| compound | symmetry | case | theory | remark | result |
|---|---|---|---|---|---|
| β-Si3N4(0001) (NH2: 6.0 nm⁻², NH: 6.0 nm⁻²) | - | band of the antisymmetric N-H stretch of weakly hydrogen-bonded NH2 bonded to Hf and Si (mixed with the N-H stretch of weakly hydrogen-bonded NH bonded to two Si; one mode per cell) at the reacting site after the step N-H* + Hf(NMe2)4 → N-Hf(NMe2)3* + HNMe2, 1.5 nm² supercell | rev-vdW-DF2 | the product may have lower forms | average interatomic distance in the bonds that stretch 1.026 Å |
| tetragonal (P4mm) PbZr0.5Ti0.5O3(001) sandwiched between short-circuited Pd(001) electrodes | - | 17 cation planes, (Zr,Ti)O2-terminated ordered alloy, face-centred cubic Pd strained to fit the film, abrupt monodomain | LDA on r2SCAN+rVV10 geometries | the same calculation in r2SCAN+rVV10 missed its lab check; sensitive to spin; includes any change in the interface's bonding | n-type SBH difference between polarization states (away from minus toward the electrode) 1.09 eV |
| zinc-blende indium phosphide | - | nitrogen–vacancy complex (N_P–V_P), charge 0, spin 1/2, about C1 symmetry, nucleus: P with 4 In at 2.54 to 2.63 Å, 6.3 Å from the atom with the most spin | PBEsol on HSE06 geometries | this charge is never the stable one; the isotropic part lacks core polarization; in a test radical the isotropic part was over 25% off the all-electron value | isotropic hfcc a(³¹P) 57.9 MHz; ³¹P dipolar HFC A_dip (A∥ = A_iso + 2A_dip) 2.19 MHz |
| bare Al(111) surface | - | band of the skeletal bend at C bonded to O and Ru (mixed with the symmetric Ru-C stretch of C bonded to O and Ru; skeletal bend at Ru bonded to three Al and six C; the highest in wavenumber of 3 such; 2 modes per cell) at the reacting site after the step Ru(dmbd)(CO)3 → Ru(dmbd)(CO)2* + CO* (dmbd = 2,3-dimethylbutadiene), 1.1 nm² supercell | r2SCAN+rVV10 | such values missed their lab check in r2SCAN+rVV10; the product may have lower forms | intensity-weighted average harmonic wavenumber 530 1/cm; ω_harm (D in place of H) 525 1/cm |
| diamond cubic Si | Fd-3m | In on Si's site next to Pt on Si's site, in its lowest form at each charge | r2SCAN | - | lowest of the three principal elastic dipole components, charge +1, Fermi level pinned to the VBM (positive = lattice dilation) 4.6 eV; intermediate principal double-force moment of the defect (elastic dipole, positive = expansive), charge +1, Fermi level at the top of the valence band 7.0 eV; largest principal value of the elastic dipole tensor in charge state +1 with the Fermi level at the VBM (positive for lattice expansion) 7.0 eV |
| sublimation 1/2 In2(tBu)4(C2H6NO)2(s) → InC10H24NO(g) (C2H6NO has SMILES CN(C)[O-]) | - | molecular crystal, space group P-1, Z = 2 in the primitive cell, hypothetical structure based on the Ga analogue | rev-vdW-DF2 | this method missed its lab check on differences between like compounds; the real compound may be bridged, and far less volatile; this functional's sublimation energies depend on the pseudopotentials | ΔE_sub (static, no vibrations) 146.7 kJ mol⁻¹; heat of sublimation at 298 K (approximated as static energy − 2RT) 141.7 kJ mol⁻¹ |
| gas-phase reaction ScBr3 + PH3 → Sc(PH2)Br2 + HBr | - | - | collision-limit rate theory on r2SCAN-D4//ωB97X-D3(BJ) | the same calculation in ωB97M-V missed its lab check on rates; no saddle was found, and the real rate may be far lower | log10 of an upper limit on the rate constant (cm³ molecule⁻¹ s⁻¹) at 100 °C in the high-pressure limit -30.3; log10 of an upper limit on the rate constant (cm³ molecule⁻¹ s⁻¹) at 200 °C in the high-pressure limit -25.6; log10 of an upper limit on the rate constant (cm³ molecule⁻¹ s⁻¹) at 300 °C in the high-pressure limit -22.5; log10 of an upper limit on the rate constant (cm³ molecule⁻¹ s⁻¹) at 400 °C in the high-pressure limit -20.3 |
| amorphous Ga-Zn-O with Ga:Zn = 5:1 | - | Ga atom (bonded to 4 O; 3.30 Å from the defect) at interstitial H (charge -1; as a hydroxyl; nearest metals Zn at 2.3 Å, Ga at 2.3 Å, Ga at 2.4 Å, Ga at 2.7 Å and Ga at 3.0 Å) | LAK on r2SCAN geometries | such values missed their lab check; a learned potential made the glass; metals trap two of the electrons; includes a lasting rearrangement of the glass; the sign means little, as η is near 1 | ⁷¹Ga QCC (C_Q) -19.6 MHz |
| hexagonal gallium nitride | - | phosphorus–lithium complex (P_N–Li_i), charge +1, atom: Ga with 3 N at 1.88 to 1.99 Å, 1 P at 2.22 Å and 1 Li at 2.34 Å, 2.2 Å from the defect | HSE06 ΔSCF on r2SCAN geometries | such values missed their lab check, which had only other elements | EB(Ga 2p) − EB(Ga 2p, perfect crystal) 0.52 eV |
| InGaZnO4 in the amorphous phase | - | metal with a share of the trapped electrons at interstitial H (charge -1; with two electrons trapped on metals) | r2SCAN ΔSCF | not checked against measurements; a learned potential made the glass; without the cell's charged background, about 0.2 eV higher per unit of positive charge; some sites may ionize in a larger cell; some sites aren't minima in HSE06; most sites include a lasting rearrangement of the glass; most sites are probably less stable than at charge +1 | average Zn 2p binding energy shift for 24 sites occupied by Zn, with respect to the Zn average in the defect-free film -0.10 eV; minimum Zn 2p core-level binding-energy shift over 24 Zn sites (relative to the Zn mean in the defect-free film) -0.87 eV; maximum ΔEB(Zn 2p) over 24 Zn-occupied sites, referenced to the mean for Zn in the defect-free film 0.35 eV; average Zn 2p chemical shift for zinc bonded to 3 O (20 sites, relative to the mean zinc binding energy in the defect-free film) -0.14 eV |
| ordered AlSb0.75As0.25 | P-43m, No. 215 | silver interstitial defect (Ag_i), atomically ordered alloy, each species in equilibrium with its pure elemental phase | rev-vdW-DF2 with HSE06 band edges | a lower state may be missing; not checked against measurements | midgap formation energy 1.10 eV; preferred defect charge q with the electron chemical potential at mid-gap 1 e |
| adsorbed OH on Rh(211) (cyclopentadienyl precoverage 1.7 nm⁻²) | - | 1.78 nm² surface supercell | optB88-vdW//rev-vdW-DF2 | the same calculation in rev-vdW-DF2 missed its lab check on clean surfaces; the search may have missed a lower arrangement of the layer; the clean surface's cell may differ in width | adsorption energy difference from the bare surface (positive if weaker) 0.04 eV |